Relaxed structures from a DFT study of these cases:
- the reaction C2H5S* → C2H5* + S* at a full inhibitor layer of diethyl disulfide (bound by Et2S2 → 2 C2H5S*; 2.8 per nm²) on bare TiN(100)
- the reaction C2H5S* → C2H4 + SH* at a full inhibitor layer of diethyl disulfide (bound by Et2S2 → 2 C2H5S*; 2.8 per nm²) on bare TiN(100)

They can include metastable forms and reference structures, such as a clean host or a free molecule. Learned potentials proposed many of the starting structures, and made any amorphous part.

A slab (C20H50N80S10Ti80), relaxed in r2SCAN+rVV10 with the first 80 atoms held:
240
Lattice="13.3585 0 0 0 13.3585 0 0 0 27.5" pbc="T T F"
N 0 0 6
N 6.679 0 6
Ti 4.676 0.668 6
Ti 11.355 0.668 6
N 2.672 1.336 6
N 9.351 1.336 6
Ti 0.668 2.004 6
Ti 7.347 2.004 6
N 5.343 2.672 6
N 12.023 2.672 6
Ti 3.34 3.34 6
Ti 10.019 3.34 6
N 1.336 4.008 6
N 8.015 4.008 6
Ti 6.011 4.676 6
Ti 12.691 4.676 6
N 4.008 5.343 6
N 10.687 5.343 6
Ti 2.004 6.011 6
Ti 8.683 6.011 6
N 0 6.679 6
N 6.679 6.679 6
Ti 4.676 7.347 6
Ti 11.355 7.347 6
N 2.672 8.015 6
N 9.351 8.015 6
Ti 0.668 8.683 6
Ti 7.347 8.683 6
N 5.343 9.351 6
N 12.023 9.351 6
Ti 3.34 10.019 6
Ti 10.019 10.019 6
N 1.336 10.687 6
N 8.015 10.687 6
Ti 6.011 11.355 6
Ti 12.691 11.355 6
N 4.008 12.023 6
N 10.687 12.023 6
Ti 2.004 12.691 6
Ti 8.683 12.691 6
Ti 0 0 8.112
Ti 6.679 0 8.112
N 4.676 0.668 8.112
N 11.355 0.668 8.112
Ti 2.672 1.336 8.112
Ti 9.351 1.336 8.112
N 0.668 2.004 8.112
N 7.347 2.004 8.112
Ti 5.343 2.672 8.112
Ti 12.023 2.672 8.112
N 3.34 3.34 8.112
N 10.019 3.34 8.112
Ti 1.336 4.008 8.112
Ti 8.015 4.008 8.112
N 6.011 4.676 8.112
N 12.691 4.676 8.112
Ti 4.008 5.343 8.112
Ti 10.687 5.343 8.112
N 2.004 6.011 8.112
N 8.683 6.011 8.112
Ti 0 6.679 8.112
Ti 6.679 6.679 8.112
N 4.676 7.347 8.112
N 11.355 7.347 8.112
Ti 2.672 8.015 8.112
Ti 9.351 8.015 8.112
N 0.668 8.683 8.112
N 7.347 8.683 8.112
Ti 5.343 9.351 8.112
Ti 12.023 9.351 8.112
N 3.34 10.019 8.112
N 10.019 10.019 8.112
Ti 1.336 10.687 8.112
Ti 8.015 10.687 8.112
N 6.011 11.355 8.112
N 12.691 11.355 8.112
Ti 4.008 12.023 8.112
Ti 10.687 12.023 8.112
N 2.004 12.691 8.112
N 8.683 12.691 8.112
Ti 11.345 0.641 10.221
Ti 4.647 0.678 10.218
Ti 0.694 1.998 10.224
Ti 7.373 1.97 10.221
N 5.345 2.687 10.247
N 12.03 2.661 10.228
Ti 9.991 3.294 10.205
Ti 3.301 3.391 10.224
Ti 6.055 4.711 10.227
Ti 12.752 4.674 10.204
N 10.691 5.329 10.246
N 4.024 5.354 10.249
Ti 2.011 6.013 10.236
Ti 8.663 6.02 10.237
Ti 4.674 7.339 10.224
Ti 11.332 7.356 10.235
Ti 7.378 8.619 10.226
Ti 0.654 8.684 10.248
N 5.341 9.354 10.239
Ti 10.022 10.016 10.216
Ti 3.292 10.052 10.232
N 8.011 10.685 10.237
Ti 6.004 11.381 10.189
Ti 2.004 12.682 10.242
Ti 8.685 12.738 10.22
N 6.664 0.005 10.251
N 9.357 1.328 10.282
N 2.67 1.351 10.257
N 1.342 4.012 10.272
N 8.021 3.995 10.252
N 0 6.682 10.267
N 6.68 6.68 10.298
N 2.668 8.028 10.262
N 9.353 8.006 10.285
N 12.012 9.344 10.261
N 1.327 10.687 10.29
Ti 12.709 11.334 10.254
N 4.007 12.035 10.264
N 10.685 12.017 10.259
N 0.002 13.348 10.272
Ti 12.039 2.646 12.196
Ti 5.342 2.678 12.214
Ti 10.69 5.335 12.209
Ti 5.343 9.353 12.202
Ti 8.008 10.686 12.199
N 6.026 11.307 12.228
N 4.636 0.747 12.277
N 11.391 0.689 12.274
N 0.624 1.998 12.301
N 7.312 1.956 12.316
N 10.079 3.316 12.26
N 3.375 3.395 12.289
N 6.073 4.635 12.293
N 12.673 4.631 12.252
N 8.717 5.949 12.315
N 2.053 6.025 12.324
N 11.349 7.268 12.313
N 4.675 7.415 12.291
N 0.608 8.672 12.313
N 7.332 8.722 12.319
N 3.376 10.078 12.307
N 9.961 10.061 12.253
N 12.648 11.316 12.328
Ti 4.042 12.081 12.342
N 2.057 12.717 12.292
N 8.62 12.685 12.3
Ti 2.639 1.411 12.355
Ti 8.039 3.939 12.356
Ti 4.017 5.394 12.352
Ti 0.03 6.622 12.359
Ti 2.639 8.064 12.365
Ti 11.981 9.339 12.358
Ti 10.666 12.08 12.363
Ti 0.04 13.28 12.373
Ti 6.657 13.341 12.362
Ti 6.672 6.631 12.648
Ti 9.348 1.332 12.68
Ti 1.337 4.019 12.716
Ti 9.347 8.019 12.66
Ti 1.363 10.665 12.71
S 10.739 9.099 14.535
S 5.651 12.564 14.548
S 2.269 2.643 14.605
S 8.509 2.902 14.612
H 10.667 3.969 14.642
S 0.273 5.328 14.608
S 4.928 5.992 14.588
S 1.973 8.966 14.595
S 0.917 12.22 14.626
S 10.377 13.246 14.574
S 8.098 7.155 14.652
H 5.922 3.821 14.761
H 6.623 9.042 14.894
H 4.025 10.175 14.932
H 4.507 1.249 15.086
H 8.303 12.126 15.054
H 12.152 11.274 15.189
H 0.302 1.414 15.268
H 11.201 6.868 15.29
C 9.88 3.82 15.395
H 2.278 6.404 15.384
C 5.347 4.444 15.457
C 7.388 8.593 15.537
C 3.446 9.474 15.543
C 5.296 0.672 15.576
H 6.203 1.283 15.596
H 12.525 7.973 15.622
H 8.2 9.319 15.635
C 9.191 12.369 15.644
C 0.916 2.186 15.74
H 4.399 3.938 15.652
H 9.482 4.806 15.65
C 11.441 7.863 15.67
H 4.043 8.568 15.688
C 13.075 11.425 15.746
C 1.55 5.739 15.849
H 0.305 3.083 15.858
H 9.682 11.429 15.914
H 0.126 10.439 15.983
H 2.059 4.796 16.061
H 10.865 2.149 16.355
H 7.082 5.158 16.539
H 8.317 0.74 16.609
C 10.462 3.129 16.615
C 6.141 4.642 16.734
H 2.499 11.019 16.717
H 5.969 7.543 16.786
H 12.428 13.218 16.77
C 6.803 8.237 16.89
C 3.083 10.111 16.873
C 8.806 13.162 16.88
C 4.874 0.28 16.981
H 2.018 0.787 16.966
H 11.27 3.74 17.028
H 0.595 7.345 16.953
C 12.821 12.228 17.008
H 3.989 13.002 16.954
C 1.463 1.718 17.076
C 0.986 6.341 17.122
H 9.84 7.924 17.12
C 10.923 8.05 17.084
H 6.372 3.668 17.175
H 9.702 2.993 17.387
H 6.439 9.144 17.38
H 3.991 10.381 17.419
H 9.683 0.042 17.484
H 2.13 2.468 17.507
H 5.574 5.223 17.465
H 0.188 5.722 17.538
H 7.55 7.776 17.54
H 11.162 9.047 17.462
H 2.502 9.424 17.492
H 8.117 12.577 17.495
H 5.67 13.091 17.489
H 4.638 1.171 17.57
H 12.08 11.714 17.626
H 0.372 12.348 17.599
H 0.644 1.547 17.78
H 11.374 7.313 17.754
H 1.78 6.417 17.871

A slab (C18H46N80S10Ti80), relaxed in r2SCAN+rVV10 with the first 80 atoms held:
234
Lattice="13.3585 0 0 0 13.3585 0 0 0 27.5" pbc="T T F"
N 0 0 6
N 6.679 0 6
Ti 4.676 0.668 6
Ti 11.355 0.668 6
N 2.672 1.336 6
N 9.351 1.336 6
Ti 0.668 2.004 6
Ti 7.347 2.004 6
N 5.343 2.672 6
N 12.023 2.672 6
Ti 3.34 3.34 6
Ti 10.019 3.34 6
N 1.336 4.008 6
N 8.015 4.008 6
Ti 6.011 4.676 6
Ti 12.691 4.676 6
N 4.008 5.343 6
N 10.687 5.343 6
Ti 2.004 6.011 6
Ti 8.683 6.011 6
N 0 6.679 6
N 6.679 6.679 6
Ti 4.676 7.347 6
Ti 11.355 7.347 6
N 2.672 8.015 6
N 9.351 8.015 6
Ti 0.668 8.683 6
Ti 7.347 8.683 6
N 5.343 9.351 6
N 12.023 9.351 6
Ti 3.34 10.019 6
Ti 10.019 10.019 6
N 1.336 10.687 6
N 8.015 10.687 6
Ti 6.011 11.355 6
Ti 12.691 11.355 6
N 4.008 12.023 6
N 10.687 12.023 6
Ti 2.004 12.691 6
Ti 8.683 12.691 6
Ti 0 0 8.112
Ti 6.679 0 8.112
N 4.676 0.668 8.112
N 11.355 0.668 8.112
Ti 2.672 1.336 8.112
Ti 9.351 1.336 8.112
N 0.668 2.004 8.112
N 7.347 2.004 8.112
Ti 5.343 2.672 8.112
Ti 12.023 2.672 8.112
N 3.34 3.34 8.112
N 10.019 3.34 8.112
Ti 1.336 4.008 8.112
Ti 8.015 4.008 8.112
N 6.011 4.676 8.112
N 12.691 4.676 8.112
Ti 4.008 5.343 8.112
Ti 10.687 5.343 8.112
N 2.004 6.011 8.112
N 8.683 6.011 8.112
Ti 0 6.679 8.112
Ti 6.679 6.679 8.112
N 4.676 7.347 8.112
N 11.355 7.347 8.112
Ti 2.672 8.015 8.112
Ti 9.351 8.015 8.112
N 0.668 8.683 8.112
N 7.347 8.683 8.112
Ti 5.343 9.351 8.112
Ti 12.023 9.351 8.112
N 3.34 10.019 8.112
N 10.019 10.019 8.112
Ti 1.336 10.687 8.112
Ti 8.015 10.687 8.112
N 6.011 11.355 8.112
N 12.691 11.355 8.112
Ti 4.008 12.023 8.112
Ti 10.687 12.023 8.112
N 2.004 12.691 8.112
N 8.683 12.691 8.112
Ti 11.345 0.641 10.22
Ti 4.646 0.678 10.218
Ti 0.694 1.998 10.225
Ti 7.373 1.97 10.22
N 5.345 2.687 10.247
N 12.03 2.661 10.228
Ti 9.991 3.293 10.205
Ti 3.3 3.391 10.224
Ti 6.054 4.712 10.229
Ti 12.754 4.674 10.202
N 10.693 5.328 10.245
Ti 2.011 6.013 10.237
Ti 8.663 6.017 10.233
Ti 4.672 7.34 10.221
Ti 11.331 7.357 10.236
Ti 7.378 8.619 10.228
Ti 0.654 8.685 10.248
N 5.342 9.354 10.241
Ti 10.022 10.017 10.214
Ti 3.293 10.053 10.233
N 8.01 10.684 10.238
Ti 6.004 11.38 10.189
Ti 2.004 12.683 10.243
Ti 8.686 12.737 10.22
N 6.665 0.005 10.25
N 9.357 1.327 10.281
N 2.67 1.351 10.258
N 1.342 4.013 10.272
N 8.02 3.994 10.251
N 4.025 5.354 10.251
N 0.001 6.682 10.267
N 6.679 6.681 10.298
N 2.667 8.028 10.262
N 9.353 8.007 10.286
N 12.011 9.344 10.263
N 1.326 10.687 10.291
Ti 12.708 11.334 10.255
N 4.008 12.035 10.264
N 10.685 12.017 10.259
N 0.002 13.348 10.273
Ti 12.039 2.645 12.196
Ti 5.342 2.678 12.213
Ti 10.694 5.334 12.206
Ti 5.344 9.354 12.206
N 9.961 10.06 12.247
Ti 8.009 10.683 12.201
N 6.027 11.307 12.229
N 4.635 0.748 12.273
N 11.391 0.689 12.275
N 0.624 1.998 12.302
N 7.313 1.956 12.315
N 10.079 3.314 12.261
N 3.375 3.396 12.29
N 6.074 4.634 12.302
N 12.674 4.631 12.251
N 8.721 5.944 12.289
N 2.054 6.026 12.325
N 11.35 7.268 12.316
N 4.674 7.418 12.278
N 0.607 8.673 12.313
N 7.334 8.717 12.339
N 3.376 10.08 12.307
N 12.646 11.316 12.329
Ti 4.042 12.084 12.343
N 2.057 12.718 12.293
N 8.62 12.684 12.3
Ti 2.637 1.413 12.357
Ti 8.04 3.936 12.355
Ti 4.02 5.394 12.355
Ti 0.03 6.626 12.36
Ti 2.639 8.065 12.366
Ti 11.976 9.338 12.362
Ti 10.666 12.08 12.364
Ti 0.039 13.281 12.374
Ti 6.658 13.341 12.361
Ti 6.666 6.635 12.644
Ti 9.348 1.33 12.684
Ti 1.337 4.023 12.717
Ti 9.346 8.017 12.654
Ti 1.362 10.665 12.711
S 10.697 9.108 14.535
S 5.649 12.582 14.544
S 2.263 2.65 14.613
S 8.512 2.893 14.617
S 0.267 5.342 14.605
S 4.926 6.062 14.576
S 8.158 7.008 14.639
S 1.975 8.974 14.596
S 0.913 12.222 14.625
S 10.372 13.241 14.574
H 10.682 3.935 14.657
H 6.02 3.953 14.896
H 4.013 10.206 14.932
H 4.551 1.305 15.023
H 8.288 12.137 15.038
H 12.15 11.267 15.187
H 0.298 1.407 15.254
H 11.205 6.888 15.304
H 7.618 8.054 15.301
C 9.896 3.784 15.41
H 2.279 6.4 15.389
C 5.301 0.707 15.548
C 5.364 4.565 15.522
C 3.444 9.498 15.544
H 6.226 1.289 15.6
C 9.174 12.368 15.635
C 0.887 2.198 15.725
H 4.431 4.016 15.673
H 9.508 4.769 15.68
C 11.397 7.889 15.692
H 12.478 8.037 15.677
H 4.051 8.601 15.689
C 13.072 11.424 15.745
H 0.26 3.089 15.805
C 1.539 5.75 15.853
H 9.653 11.422 15.902
H 0.128 10.442 15.986
H 2.032 4.801 16.079
H 10.867 2.093 16.352
H 8.317 0.747 16.604
C 10.472 3.073 16.621
H 6.979 5.41 16.689
H 2.478 11.034 16.718
C 6.043 4.871 16.845
H 12.414 13.218 16.762
C 4.81 0.339 16.936
H 0.596 7.378 16.933
C 3.074 10.133 16.873
H 3.912 13.082 16.874
C 8.788 13.159 16.873
H 1.966 0.842 17.017
H 11.285 3.673 17.041
C 12.813 12.232 17.003
C 1.399 1.769 17.087
C 0.968 6.37 17.115
H 9.751 7.901 17.095
C 10.831 8.059 17.09
H 9.712 2.936 17.393
H 6.272 3.938 17.367
H 3.98 10.416 17.416
H 9.662 0.02 17.489
H 4.569 1.241 17.506
H 2.045 2.536 17.52
H 5.4 5.476 17.486
H 0.155 5.768 17.525
H 11.029 9.061 17.476
H 2.503 9.44 17.494
H 8.082 12.579 17.474
H 5.569 13.136 17.483
H 12.076 11.715 17.624
H 0.364 12.359 17.593
H 0.56 1.605 17.768
H 11.284 7.335 17.772
H 1.754 6.439 17.873
